First-principles data

Calculations on Ru(acac)2(CO)2 adsorbed on Al-terminated RuAl(100) (acac: acetylacetonate) with rev-vdW-DF2 yield a zero-point energy change on adsorption of -0.09 eV and a work function change on adsorption (one adsorbate per 1.61 nm²) of 0.57 eV. With rev-vdW-DF2, we obtain for SiCl3F adsorbed on Co/Si-terminated CoSi2(110) a zero-point energy change on adsorption of 0.02 eV, a net Bader charge on the adsorbate of -0.03 e, a work function change on adsorption (one adsorbate per 1.21 nm²) of -0.07 eV and a highest harmonic wavenumber of the adsorbate of 900 cm-1. Calculations on O2 on the (001) face of Al/Cu-terminated η2-CuAl in the b < c < a setting with rev-vdW-DF2 (remark: some starts fell apart, so it may be short-lived) yield a zero-point energy change on adsorption of 0.04 eV, a net Bader charge on the adsorbate of -1.62 e, a work function change on adsorption (one adsorbate per 1.23 nm²) of 0.64 eV and a highest harmonic wavenumber of the adsorbate of 804 cm-1. Calculations on Ni(Me-amd)2 adsorbed on Al-terminated NiAl(100) (Me-amd: N,N'-dimethylacetamidinate) with rev-vdW-DF2 (remark: some starts fell apart, so it may be short-lived) yield a zero-point energy change on adsorption of 0.04 eV, a net Bader charge on the adsorbate of -3.67 e, a work function change on adsorption (one adsorbate per 1.49 nm²) of -1.03 eV and a highest harmonic wavenumber of the adsorbate of 3074 cm-1.